Calculations on Si replacing Ge ($\mathrm{Si_{Ge}}$) (site 4 of 4) in zirconium manganese gallium germanide ZrMn$_{6}$GaGe$_{5}$ (space group P$\bar{6}$m2, hexagonal) (1 out of 15) with BEEF-vdW yield a density of states within about 0.4 eV of the Fermi level of 0.577 states/eV per atom, a spin polarisation near the Fermi level of 17.15 %, a net spin moment of the cell of 35.33 μB and a largest spin moment on one atom of 2.154 μB. Calculations on intermetallic Pt$_{2}$Ni$_{3}$CuAl$_{6}$ (space group Cm, monoclinic) with HSE06 yield a density of states within about 0.4 eV of the Fermi level of 0.220 states/eV per atom. With rVV10, we obtain for neutral antisite Se on the Te sublattice ($\mathrm{Se_{Te}}$) in PtZrSe$_{2}$Te$_{2}$ (space group P$\bar{3}$m1, trigonal) (cell size N$_{atoms}$ = 24) a density of states within about 0.4 eV of the Fermi level of 0.358 states/eV per atom. Calculations on Pd substituting for Rh in PuRh2 (space group Fd-3m) (1 in 16) with r2SCAN (remark: doubtful: the cells may be in different spin or electronic states, so their differences needn't come from the stated change) yield a density of states within about 0.4 eV of the Fermi level of 1.378 states/eV per atom, a spin polarisation near the Fermi level of 68.06 %, a net spin moment of the cell of 38.79 μB and a largest spin moment on one atom of 5.151 μB.